DFT results

[SOGGA] MgCdSe2 (space group I-42d, tetragonal): elastic constant C33 = 62.68 GPa, elastic constant C44 = 21.08 GPa, Poisson's ratio from the Hill-averaged bulk and shear moduli = 0.370, vL (polycrystal) = 3.921 km/s, polycrystalline shear wave velocity = 1.780 km/s, θD from the mean sound velocity = 199.4 K
[GGA-PBEsol] KAcFeH6 (space group P3m1, trigonal): elastic constant C33 = 46.01 GPa, elastic constant C44 = 18.06 GPa, Poisson's ratio from the Hill-averaged bulk and shear moduli = 0.238, vL (polycrystal) = 3.644 km/s, polycrystalline shear wave velocity = 2.137 km/s, θD from the mean sound velocity = 317.5 K